Computed values

clean GaAs(111)A-(2×2) surface, reaction AsH3(g) → AsH2* + H* (dissociative adsorption; AsH2 goes to the Ga atom and H to the As atom) at two bonded surface atoms (bare Ga and bare As), 1.66 nm² surface cell
functional: r2SCAN+rVV10
remark: this method missed its lab check on barriers
E_a from the adsorbed state: 1.05 eV
energy of the transition state above the separated reactants: 0.63 eV
activation energy for the back reaction: 1.14 eV
energetic span of the reaction path (largest rise from any state to a later one): 1.05 eV

tetragonal perovskite BaTiO₃, Wᵢ
functional: r2SCAN
remark: the perfect host is probably unstable at 0 K; the guest may have taken a host atom's site; this charge state isn't settled
minimum W–O interatomic distance in charge state 0: 2.02 Å

intermediate in the gas-phase exchange of ligands between CoCl₂ and Zn(C₂H₅)₂ to give Co(C₂H₅)Cl and Zn(C₂H₅)Cl, quartet, with both the old and the new bonds
functional: ωB97X-D3(BJ)
r(Zn–Cl) for the bond made in the reaction: 2.42 Å
bond order (Mayer) of the Zn–Cl bond formed on going from reactants to products: 0.41

Ru atom dissolved interstitially in amorphous Y₂O₃, charge state q = +4, electron chemical potential at midgap, average over the cells' most stable sites
functional: PBEsol on r2SCAN geometries
remark: not checked against measurements; a learned potential made the glass; the glass settled further in some cells
heat of solution relative to bulk Ru: 4.10 eV
E_sol vs. isolated Ru atom: -3.67 eV

the reaction SiH2Cl2* → SiHCl2* + H* on Si-terminated TaSi2(10-12) precovered with 3.9 N(CH3)2 per nm², 1.53 nm² cell
functional: rev-vdW-DF2
remark: the layer rearranges into a higher form than its reference, and a lower one may exist; getting through the layer probably has a higher barrier
Si-H separation at the saddle point for the dissociating bond: 2.01 Å
imaginary frequency of the transition state (magnitude, rigid slab): 149 1/cm
net adsorbate charge at the transition state from Bader analysis: -0.91 e
ΔE_ZPE‡ for the forward reaction: -0.09 eV

Mn6/Ir(111), lowest-energy 3D or upright configuration
functional: r2SCAN+rVV10
remark: the heaped form may be barely stable, or a saddle
minimum Mn–Mn distance within the cluster: 2.49 Å
shortest distance to a surface Ir atom: 2.50 Å
net atomic charge summed over the cluster, Bader method: 2.87 e
sum of the Hirshfeld spin moments of the cluster atoms: 9.4 Bohr magnetons
adhesion energy relative to the free cluster frozen in its supported geometry (positive = bound): 15.73 eV

near-interfacial H_i defect in an a-HfO₂/a-Al₂O₃ stack, on the a-HfO₂ side, 5.8 Å from interface 1, bonds: 1 O at charge +1, 3 Hf at charge -1
functional: HSE06
remark: one site in one model; its depth differs with its charge; this method missed its lab check; includes rebonding
ΔQ between the relaxed geometries of charge states +1 and -1: 9.8 amu^½ Å

Si, nearest-neighbor Cᵢ–Pt_{Si} pair, total spin moment of 0 μB in the 0 charge state and 1 μB in the -1 charge state, with a metastable structure in the -1 charge state
functional: HSE06
remark: the same atoms are lower as another defect; the spin is unsure; such values missed their lab check
ΔE_rel at q = 0, initial geometry q = -1: 0.06 eV
Huang–Rhys S of the final charge state 0 after a vertical transition at the geometry of charge state -1: 2.7
effective vibrational quantum ħΩ at charge 0 along the generalized coordinate Q between charge states 0 and -1: 22 meV
ΔE_rel at q = -1, initial geometry q = 0: 0.06 eV
Huang–Rhys S of the final charge state -1 after a vertical transition at the geometry of charge state 0: 2.7
effective vibrational quantum ħΩ at charge -1 along the generalized coordinate Q between charge states 0 and -1: 23 meV

OH-terminated SiO₂(101) (α-cristobalite, single silanols, 4.9 OH nm⁻²), etch step (*NH)SiF(CH3)2 + HF(g) + H2O(g) → *NH2 + H2O(g) + SiF2(CH3)2(g) (HF breaking the last Si-N back bond, with H2O as the proton's relay), 1.63 nm² surface cell
functional: r2SCAN+rVV10
barrier ZPE correction (referenced to the adsorbed initial state): -0.03 eV
zero-point energy correction to the TS energy with respect to the isolated reactants: 0.15 eV
E_coads(with ZPE) − E_coads(without ZPE) for both molecules before reaction: 0.18 eV
ZPE correction to the reaction energy (separated reactants → separated products): 0.07 eV

decomposition of surface-bound CH₃CH₂I to surface-bound C₂H₅ and I on Mo(110) with 10.7 coadsorbed O atoms per nm², surface cell area 1.12 nm²
functional: rev-vdW-DF2
remark: this method missed its lab check on clean surfaces' barriers; the layer has a lower arrangement that the search missed; the barrier may be too high, as the path starts above the reactants' lowest state; the layer rearranges into a higher form than its reference, and a lower one may exist
activation energy from the adsorbed reactant: 0.93 eV
reverse activation barrier from the separately adsorbed products: 2.28 eV
change in transition-state energy from the clean surface, with both energies relative to the gas: 0.86 eV

hydroxylated (-111) surface of monoclinic ZrO₂ with 4.5 bridging OH groups per nm², Ta atom (in C10H31N5Ta; bonded to 5 N, and to O of the surface) of reacted Ta(NMe2)5 (turned into C10H31N5Ta (with H from the slab, on O)), coverage = 0.75/nm2
functional: r2SCAN ΔSCF on r2SCAN+rVV10 geometries
remark: not checked against measurements; other products may be lower; less sure for a transition metal in a compound
Ta 4f7/2 core-level binding-energy shift relative to Ta with 5 N neighbours in gaseous PDMAT: 0.14 eV
initial-state part of the Ta 4f7/2 shift (relative to Ta bonded to 5 N in gaseous Ta(NMe2)5): 1.01 eV
final-state (screening) part of the Ta 4f7/2 shift (relative to Ta bonded to 5 N in gaseous Ta(NMe2)5): -0.87 eV

the reaction Ta(N(CH3)2)5(NH3)* → Ta(HN(CH3)2)(N(CH3)2)4(NH2)* on N-terminated ε-TaN(10-11)
functional: r2SCAN+rVV10//rev-vdW-DF2
remark: the same calculation in rev-vdW-DF2 missed its lab check; further bonds break past the saddle
activation energy from the adsorbed reactant: 0.27 eV

C [Fd-3m], B on C's site next to interstitial H, net spin 0 μB at charge 0 and 1 μB at charge -1
functional: r2SCAN
remark: the pair isn't bound at some charges; one vibration describes it poorly; from an extrapolated curve; such values missed their lab check
Huang–Rhys S of the final charge state -1 after a vertical transition at the geometry of charge state 0: 20

Ge, Cr_{Ge}, neutral defect with 2 unpaired electrons, concentration 1 × 10²⁰ cm⁻³
functional: PBEsol (partly with r2SCAN force constants) + T-matrix and Boltzmann transport
remark: the same calculation in r2SCAN missed its lab check; leaves out scattering by the defect's spin or reorientation; from a small supercell, whose images affect the defect strongly; the host's gap nearly or wholly closes in this functional; sensitive to a small gap between the defect's levels
lattice thermal conductivity (LTC) at T = 200 K: 42.3 W/(m·K)
lattice thermal conductivity (LTC) at T = 400 K: 23.6 W/(m·K)
lattice thermal conductivity (LTC) at T = 600 K: 16.2 W/(m·K)

Ga replacing Hf near the interface of an amorphous HfO₂ layer on amorphous InGaZnO₄, at a depth of 0.6 Å in amorphous HfO₂ from interface 2, 8-fold coordinated by O
functional: HISS
remark: one site in one model; a metastable level in HSE06; involves a charge at which the stack's own anions bond to each other; the same calculation in HSE06 missed its lab check
(+1/0) charge transition level above the VBM of amorphous InGaZnO₄: 2.27 eV

hydroxylated wurtzite ZnO(0001) (5.6 bridging OH/nm²), intact adsorbed C2H4, coverage = 0.92/nm2
functional: r2SCAN on r2SCAN+rVV10 geometries
remark: the slab has an unscreened polarization field; a bond of the surface opens
change in the vacuum energy level from the adsorbate-free to the adsorbate-covered surface: 0.98 eV

polar orthorhombic (Pca21) ZrO₂ with N on 3.12% of the anion sites and compensating vacancies on 1.56% of the O sites, (111) film at +2% biaxial strain, Zr32O61N2 cell, lowest unconstrained path found for polarization reversal in 32 formula units
functional: r2SCAN+rVV10
saddle-point volume per cation site: 34.42 Å3
calculated E_g (at the transition state): 3.82 eV

3C-SiC [F-43m], Co on Si's site, net spin 0 μB at charge +1 and 1 μB at charge 0
functional: r2SCAN
mass-weighted atomic displacement between the relaxed +1 and 0 charge states: 0.74 amu^½ Å
largest atomic displacement between the +1 and 0 charge states: 0.08 Å

Ga-Zn-O in the amorphous phase (Ga:Zn at. ratio 1:1), O atom (bonded to 2 Ga and 1 Zn; 2.75 Å from the defect) at interstitial H (charge -1; as H on metal; nearest metals Zn at 1.6 Å, Zn at 1.8 Å, Ga at 3.1 Å, Ga at 3.1 Å and Zn at 3.3 Å)
functional: r2SCAN
remark: such values missed their lab check; a learned potential made the glass; usually not the lowest form at this charge
¹⁷O quadrupolar coupling constant C_Q: 5.07 MHz
quadrupolar asymmetry parameter η_Q: 0.43

HfO2 [Pca21], Si on Hf's site next to Ti on Hf's site, charge +1, spin 1/2, about C1 symmetry, nucleus: Hf with 7 O at 2.08 to 2.25 Å, 3.64 Å from the atom with the most spin
functional: DD-PBE0 on HSE06 geometries
remark: a lower, rearranged state exists; the electron may be partly the host's own
atomic spin population (Voronoi partitioning): -0.001 electrons

the aqueous cleavage of the Ti-O bond of TiF3-OSi(OH)3 (a cluster model of a silicate of Ti) by OH⁻, 3 further explicit waters, etchant at 1 mol/L, hydrolysis
functional: LC-ωPBE-D3(BJ)/SMD//B3LYP-D4
remark: this method missed its lab check; includes the metal's uptake of water; the metal may hold too few waters; forms with a further bridge, which can be much lower, were left out
ΔG of the reactant complex vs. separated reactants (25 °C): -90.4 kJ/mol
relative Gibbs free energy of the Ti–O cleavage TS at 25 °C (separated reactants = 0): -71.4 kJ/mol
G_rel of the product complex (25 °C, reference: infinitely separated reactants): -83.7 kJ/mol

Ga on Al's site near the interface of Al2O3 on Al0.25Ga0.75N(0001), 1.2 Å into the amorphous Al2O3 from interface 2, the N face, (000-1), of Al0.25Ga0.75N against Al2O3, at a site bonded to 1 N + 4 O
functional: r2SCAN
remark: one site in one model; one charge is only metastable; the same calculation in HSE06 missed its lab check
+1/0 trap level above the Al₀.₂₅Ga₀.₇₅N valence band edge: -0.24 eV

GaN, nearest-neighbor Cd_{Ga}–Ca_{Ga} pair, total magnetization (μB): 0 for q = 0, 1 for q = -1
functional: r2SCAN
remark: the spin is unsure; may be a broken-symmetry spin state; depends on the cell's size; such barriers missed their lab check, and real ones can be far lower
classical barrier for hole capture at charge state -1 (configuration-coordinate diagram): 0.00 eV
hole capture barrier from Marcus theory (initial charge state -1): 0.00 eV

Ti [P6₃/mmc, hexagonal], Heᵢ, in a 1 bar helium atmosphere, barring compound formation
functional: r2SCAN+rVV10 on rescaled r2SCAN geometries
remark: not checked against measurements
log₁₀ c_eq (dissolved He atoms per host atom, T = 100 °C): -45.4
log₁₀ c_eq (dissolved He atoms per host atom, T = 400 °C): -28.0
log₁₀ c_eq (dissolved He atoms per host atom, T = 800 °C): -19.8